Simulation summary

- BaSr2GaO4F in I4/mcm, tetragonal, P dopant on an O site, 1 of 16 replaced: ωB97X calculated energy gap between occupied and unoccupied states 7.149 eV, net spin magnetisation per cell 1 μB, maximum spin magnetic moment on a single atom 0.332 μB
- In3Ga3Al2Sb8 in Cm, monoclinic: r²SCAN calculated energy gap between occupied and unoccupied states 0.094 eV
- RbC3O3 in C2/m, monoclinic, neutral interstitial C, 28-atom host supercell: HSE06 calculated energy gap between occupied and unoccupied states 0.910 eV
- Ga5AlAsSb5 in P3m1, trigonal: vdW-DF3-opt1 calculated energy gap between occupied and unoccupied states 0.000 eV
- KTlTe5 in Cm, monoclinic, Hg dopant on a Tl site, 1 of 4 replaced: r²SCAN+rVV10 calculated energy gap between occupied and unoccupied states 0.000 eV
- Hf2Sn2S3Se5 in P3m1, trigonal, Br dopant on a Se site (site 3 of 5), 1 of 15 replaced: rVV10 calculated energy gap between occupied and unoccupied states 0.000 eV
- In3Ga3As4Sb2 in Pmm2, orthorhombic, Sn dopant on a Sb site (next to 4 In), 1 of 4 replaced: HSE06 calculated energy gap between occupied and unoccupied states 0.000 eV
- Sr4Hf3ZrO12 in P-1, triclinic, K dopant on a Sr site (site 2 of 2), 1 of 8 replaced: DD-r²SCANH calculated energy gap between occupied and unoccupied states 0.000 eV, net spin magnetisation per cell 1 μB, maximum spin magnetic moment on a single atom 0.133 μB
- cinnabar-type HgSe in P3_221, trigonal, Ir dopant on a Hg site, 1 of 12 replaced: HSE06+D3(BJ) calculated energy gap between occupied and unoccupied states 0.000 eV
- HfZr2SSe5 in P3m1, trigonal, Br dopant on a Se site (site 3 of 5), 1 of 20 replaced: r²SCAN+D3(BJ) calculated energy gap between occupied and unoccupied states 0.000 eV
- NbOCl2Br in C2, monoclinic, neutral Nb vacancy defect, 30-atom host supercell: GAM calculated energy gap between occupied and unoccupied states 0.594 eV
- MgCdZn2O4 in Cmmm, orthorhombic, N dopant on an O site (next to 2 Cd, 2 Mg and 2 Zn), 1 of 16 replaced: HSE06 calculated energy gap between occupied and unoccupied states 1.240 eV, net spin magnetisation per cell 1 μB, maximum spin magnetic moment on a single atom 0.636 μB